crystal	system	functional	remark	adsorption energy before reaction (negative if bound) [eV]	reaction energy (from the separated reactants to the separated products) [eV]	reaction energy (from the separated reactants to the separated products, at the best site found) [eV]	reaction energy (from the separated reactants to the adsorbed products, before desorption) [eV]	desorption energy of the gaseous product [eV]
hydroxylated α-cristobalite SiO₂(101) (single silanols, 4.9 OH/nm²)	reaction La-O-H* + AlMe3 → La-O-AlMe2* + CH4 (next cycle's ligand exchange; following O-H* + LaCp3 → O-La(C5H5)2* + CpH and then O-La(C5H5)2* + H2O → O-La(C5H5)(OH)* + CpH and then O-La(C5H5)(OH)* + H2O → O-La(OH)2* + CpH; the grafted La is bonded to two O and two OH of the surface), A_cell = 1.63 nm²	r²SCAN+rVV10	not checked against measurements; the starting surface has a lower form	-2.09	-1.93	-2.17	-2.06	0.12